[r²SCAN] amorphous InGaZnO4 (cooled at 270 K/ps), In atom (bonded to 6 O; 3.93 Å from the defect) at an O vacancy (charge 0; the missing O was bonded to 1 In, 1 Ga and 2 Zn; nearest metals Ga at 1.5 Å, In at 1.9 Å, Zn at 2.2 Å, Zn at 2.5 Å and In at 3.5 Å) (remark: not checked against measurements; a learned potential made the glass; with the core hole its sign may differ): initial-state ΔBE(In 1s) vs. the In mean in the defect-free film = 0.44 eV, defect-induced initial-state shift in the In 1s binding energy of the same atom = -0.06 eV